Simulation summary

Within HSE06 (partly with r2SCAN force constants) + T-matrix, Sb_Ga in GaN (defect charge of +2) (remark: not checked against measurements; the defect's scattering is probably a little low; a charged defect's resonance can depend on the cell's size) is found to have a first (lowest) phonon-scattering resonance frequency, from phase shifts, whether sharp or broad of 4.3 THz.

Within r2SCAN+rVV10 on r2SCAN geometries, the recoil ejection of SiBr from the surface of Si(100)-(2×1), with one H on each dimer atom, then modified (H replaced by Br: 0.8 per nm²) (kick along the outward normal to the group SiBr as a whole, which has 3 Si-Si bonds to the surface and whose Si lies 2.08 Å below the highest atom, 1.18 nm² cell at 0 K) (remark: the same calculation in r2SCAN missed its lab check on differences between elements' cohesive energies) is found to have a frozen-geometry removal energy E_rem of neutral SiBr of 6.65 eV.

an O vacancy in amorphous In-Ga-Zn oxide (In:Ga:Zn = 5:1:3) (168-atom sample no. 2) was studied in r²SCAN (remark: a learned potential made the glass; not checked against measurements), where its mean O-site energy relative to the most stable form identified, over all O sites, +2 charge state, local relaxations only equals 1.68 eV.

Within r²SCAN, a Si dangling bond (backed by two O and one Si) with added OH near the interface of SiO2 on Si(111) (z = 1.4 Å into amorphous SiO2, with z = 0 at interface 1) (remark: one site in one model; this method missed its lab check) is found to have an O–H separation at charge state 0 of 0.968 Å, a harmonic O-H stretch frequency at charge 0 of 3684 cm⁻¹, an anharmonic O-H stretch wavenumber, charge state 0 of 3478 cm⁻¹, a harmonic O–deuterium stretch wavenumber, q = 0 of 2682 cm⁻¹ and a ν_anh(O-D), charge 0 of 2573 cm⁻¹.

Within r2SCAN + one-dimensional multiphonon theory with HSE06 coupling, Au on Ti's site in rutile TiO2 (space group P42/mnm) (net spin 1 μB at charge 0 and 0 μB at charge -1, in a metastable form at charge 0 and -1) (remark: one charge is never the lowest (negative U); depends on the cell's size; a lower state was found; depends on where the coupling is taken; such values missed their lab check badly, and real capture can be far faster) is found to have an electron-capture cross section of the 0 charge state at 300 K, direct multiphonon process of 1.7e-16 cm².

Within rev-vdW-DF2//r2SCAN+rVV10, the etch step (*O)2SiF2 + HF(g) + NH3(g) → (*O)SiF3 + *OH + NH3(g) (HF breaking the Si-O back bond, with NH3 as the proton's relay) on F-terminated α-quartz SiO2(0001) (9.7 F/nm²) (simulation box with 1.44 nm² in-plane area) (remark: not checked against measurements; a better way to the gas may need less) is found to have a desorption energy E_des of the volatile product of 0.70 eV.

Within RPBE//rev-vdW-DF2, the reaction TaH(NH2)Cp2* → Ta(NH2)Cp2* + H* on N-terminated ε-TaN(10-11) (remark: this method puts whole depositions too far uphill; an adsorbate's ring lies on the surface, and has nearly left its metal) is found to have a reaction energy at infinite separation of the adsorbed species of -0.98 eV.

Within r²SCAN, Ge diffusion along the Σ7 (21-30)[0001] symmetric tilt grain boundary in hcp Ru (remark: this method missed its lab check) is found to have an E_m of the substitutional Ge–Ru vacancy pair along [0001] of 2.25 eV, an E_m of the substitutional Ge–Ru vacancy pair along [4-510] of 2.69 eV and a Ge interstitial/interstitialcy migration energy, [0001] direction of 0.98 eV.

a short-circuited Ta(110)/wurtzite ZnO(0001)/Ta(110) capacitor (8 cation planes thick, bcc Ta strained to fit the film, single domain, planes counted from the interface that the polarization points away from) was studied in r2SCAN+rVV10 (remark: not checked against measurements; an electrode reconstructed; an interface reacted), where its average Bader charge of the cations in cation plane 7 equals 1.02 e and its average Bader charge of the cations in cation plane 8 equals 0.26 e.

An O atom (neighbours In at 2.06 Å (which has 6 O), In at 2.07 Å (6 O), In at 2.20 Å (6 O)) in a-InZnO (In:Zn = 5:1) (melt-quench model no. 3, without defects, 1 eV smearing, energy calibration from the experimental ZnO peak position) was studied in r2SCAN with a full core hole (remark: not checked against measurements; a learned potential made the glass), where its O K-edge σ_abs at peak 1 of 2 equals 1.01 Mb and its oxygen K-edge photoabsorption cross section at peak 2 of 2 equals 0.76 Mb.

Within r2SCAN with HSE06 band edges, P on O's site in α-quartz GeO2 (space group P3121) (with chemical potentials relative to the elements of 0 eV for P and 0 eV for O) (remark: not checked against measurements) is found to have a charge-state +2 formation energy (E_F at the VB maximum) of -0.23 eV.

Within r2SCAN on r2SCAN+rVV10 geometries, intact adsorbed Si2Cl6 on clean β-Si3N4(0001) surface (surface coverage 0.67 nm⁻²) (remark: the surface is metastable, as it has a lower form; partly dissociated, with a bond stretched by over 18%; at best metastable, as a reacted form is lower) is found to have an E_vac(with adsorbate) − E_vac(without adsorbate) of 0.32 eV.

Within ωB97X-D3(BJ), the gas-phase oxidative addition of SiH2Cl2 to RuCl4 to form Ru(SiH2Cl)Cl5 (remark: a ground state's spin is unsure) is found to have a first reactant's Hirshfeld charge on ruthenium of 0.51 e.

Within r2SCAN+rVV10 + harmonic transition-state theory on rescaled rev-vdW-DF2 geometries and vibrations, F diffusion into the Si-terminated IrSi(011) surface (axes b < a < c, the most weakly bound atom of an adsorbed layer of 5.1 F atoms/nm² (4 per cell), with the others left on the surface, from its most stable site on the surface to that up to 2.15 Å deep) (remark: not checked against measurements; a lower route may have been missed) is found to have a log₁₀(k/s⁻¹) at 200 °C of -48.2, a log₁₀(k/s⁻¹) at 300 °C of -37.7 and a log₁₀(k/s⁻¹) at 400 °C of -30.3.

Os on Si's site in TaSi2 (space group P6222) was studied in optB86b-vdW on r2SCAN geometries (remark: not checked against measurements), where its Os impurity formation energy, referenced to bulk Os and bulk Si equals 1.89 eV.

Within ωB97M-V/SMD//B3LYP-D4, the aqueous oxidation of the Si-Sb bond of SiH2(OH)-SbH2 (a cluster model of antimony-doped silicon) by H2O2 with HF (3 further explicit waters, etchant at 1 mol/L, its parts already together, a second alternative to the lowest path found, multistep oxidation) (remark: this method missed its lab check) is found to have a Gibbs free energy of activation ΔG‡ at 25 °C for the greatest climb from the reactants or any previously reached minimum of 103.2 kJ/mol.

Within r²SCAN, an O atom (bonded to 4 Zn; 2.68 Å from the defect) at an O vacancy holding two H (charge 0; as two H on metals; the missing O was bonded to 1 Ga and 3 Zn; nearest metals Ga at 1.7 Å, Zn at 2.2 Å, Zn at 2.4 Å, Zn at 2.5 Å and Zn at 3.3 Å) in a-GaZnO (Ga:Zn = 1:2) (remark: not checked against measurements; a learned potential made the glass; includes a lasting rearrangement of the glass; with the core hole its sign may differ) is found to have an O 1s XPS binding energy shift (initial-state approximation) referenced to the mean of all O sites in the defect-free film of -0.15 eV and an initial-state O 1s core-level binding energy shift relative to the same atom in the defect-free structure of -0.06 eV.

K_i in cubic InAl3As4 (space group No. 215) (alloy with an ordered atomic arrangement) was studied in r²SCAN (remark: this charge state isn't settled), where its nearest-neighbor K-As distance (charge state -1) equals 2.83 Å.

V_Si near the SiO2/4H-SiC(11-20) interface (depth 0.7 Å on the 4H-SiC side of interface 1, 3C+1O coordination) was studied in TASK (remark: one site in one model; a metastable level in HSE06; the same calculation in HSE06 missed its lab check), where its defect level (-2/-3) above E_V of 4H-SiC equals 2.70 eV.

Within B3LYP-D4/C-PCM, the SiF3-NHSiH3 Si3N4 model cluster at the second transition state of aqueous H3O⁺ hydrolysis of its Si-N bond (1 further explicit water, etchant at 1 mol/L, associative path; at this point: H transfer) is found to have a Si–N_LG distance (LG: leaving group) of 1.878 Å and an imaginary-mode frequency ν_i (magnitude) of 156 cm⁻¹.

S_Ge-Sn_Ge in Ge (lowest-energy configuration for each charge state) was studied in HSE, where its shift of the defect formation energy on -1.5% hydrostatic volume change, q = +1, Fermi level pinned at the valence band maximum equals 101 meV, its shift of the defect formation energy on +1.5% hydrostatic volume change, q = +1, Fermi level pinned at the valence band maximum equals -100 meV, its change in defect formation energy at -2% biaxial strain in the (001) plane, most favorable orientation, charge state +1, Fermi level at the VBM equals 241 meV, its change in defect formation energy at +2% biaxial strain in the (001) plane, most favorable orientation, charge state +1, Fermi level at the VBM equals -22 meV, its formation energy at -1% strain under [110] uniaxial stress relative to the unstrained crystal, charge state +1, energetically most favourable orientation, Fermi level at the valence band maximum equals 91 meV and its formation energy at +1% strain under [110] uniaxial stress relative to the unstrained crystal, charge state +1, energetically most favourable orientation, Fermi level at the valence band maximum equals -23 meV.

ZrO2 (monoclinic, P21/c) with anion-site fractions of 3.12% N and 3.12% H (σ = 0, Zr32O60N2H2 supercell) was studied in r²SCAN (remark: not checked against measurements), where its calculated E_g (counting any defect levels) equals 3.85 eV.

Fe_B in c-BN (net magnetization 0 μB (q = +1), 1 μB (q = 0), metastable geometry for q = 0) was studied in DD-r2SCAN (remark: a lower electronic state was found; such values missed their lab check), where its vertical emission energy for radiative capture of an electron by the defect in charge state +1 equals 3.87 eV, its vertical optical ionization energy, electron to the conduction band, initial charge state 0 equals 5.09 eV, its vertical optical emission energy, defect to valence band, charge 0 before capture equals 1.59 eV and its E_opt (vertical), hole photoionization to the valence band from charge +1 equals 2.81 eV.

Within ωB97M-V/C-PCM//B3LYP-D4, H3PO4-assisted hydrolysis of the Si–N bond in the SiCN cluster model Si(OH)3-NHSi(CH3)3 in aqueous solution (with 3 extra explicit water molecules and 1 M etchant, via an associative route) (remark: this method missed its lab check) is found to have a ΔG of the reactant complex vs. separated reactants (25 °C) of 4.5 kJ/mol, a ΔG of TS1 for Si-O bond formation at 25 °C with respect to the separate reactants of 28.9 kJ/mol, a ΔG of the first intermediate (adduct) vs. separated reactants at 25 °C of 31.6 kJ/mol, a Gibbs free energy of the second intermediate (adduct) relative to the separated reactants at 25 °C of 18.5 kJ/mol, a Gibbs energy ΔG of the Si–N bond-breaking transition state TS3 at 25 °C referenced to infinitely separated reactants of 30.2 kJ/mol and a Gibbs free energy of the product complex relative to the separated reactants at 25 °C of -54.8 kJ/mol.